DFT-HSE06 run on WPt14Pd (P4/mmm), neutral vacancy on the Pt sublattice (V_Pt) (site 1 of 5), supercell size: 32 atoms finished: average DOS within approximately ±0.4 eV of the Fermi level = 0.892 states/eV per atom
DFT-PBEsol run on Zr5Ga3 (I4/mcm) finished: bulk elastic modulus = 118 GPa